Simulation summary

formula & case & functional & remark & distance between the projectile and the closest atom at time 41 fs [Å] & distance between the projectile and the closest atom at time 49.2 fs [Å] & distance between the projectile and the closest atom at time 84.9 fs [Å] & distance between the projectile and the closest atom at time 110.8 fs [Å] & distance between the projectile and the closest atom at time 135.3 fs [Å] & distance between the projectile and the closest atom at time 294.5 fs [Å] \\
\hline
fully CH3-terminated Si(111) surface & one impact of a neutral 25 eV Ar atom, 0° incidence, line of flight 1.03 Å from a H atom sitting 2.3 Å above the top and 1.30 Å from another H atom sitting 2.3 Å above the top, T_slab = 0 K, depths below the topmost host atom (negative above) & r²SCAN molecular dynamics & one trajectory, not a mean & 2.49 & 2.45 & 2.42 & 1.97 & 2.38 & 2.35 \\